We ran hybrid DFT (HSE06) on near-interfacial V_O defect with one F atom added, a-HfO2 on a-InGaZn4O7 (6.7 Å into the amorphous InGaZn4O7 from interface 1) (remark: one site in one model; a lower structure may be missing; not checked against measurements) and found that its binding energy (positive if bound) relative to interstitial F 6.1 Å into the amorphous InGaZn4O7, Fermi level at the VBM of amorphous InGaZn4O7 is 0.89 eV, its binding energy (positive if bound) relative to interstitial F 6.1 Å into the amorphous InGaZn4O7, Fermi level at mid-gap of amorphous InGaZn4O7 is 0.89 eV and its binding energy versus interstitial F 6.1 Å into amorphous InGaZn4O7, positive if bound, n-type limit with EF at the a-InGaZn4O7 CBM is 0.89 eV.